Compound, Case, Functional, Remark, Result
Si40O70 model of amorphous SiOₓ with x = 1.75, "reaction Si-O + HBr → Si-Br + H-O of one molecule with one Si-O bond, at one 1.63 Å bond picked as typical, with the attacked Si bonded to 4 O, and the leaving O to 2 Si at an angle of 137° to the bond", r²SCAN+rVV10, the glass is a bond-switching model, zero-point contribution to the precursor-state energy (referenced to the gas-phase molecule and pristine glass) 0.05 eV; zero-point vibrational energy correction to the reaction energy (isolated molecule and bare glass as reactants) 0.14 eV
a-MgSiO3, "reaction Si-O + H2 → Si-H + H-O of one molecule with one Si-O bond, at one 1.65 Å bond picked for a low transition state, with the attacked Si bonded to 4 O, and the leaving O to 1 Si and 2 Mg at angles of 93° and 113° to the bond", r²SCAN+rVV10, a learned potential made the glass, zero-point contribution to the precursor-state energy (referenced to the gas-phase molecule and pristine glass) 0.14 eV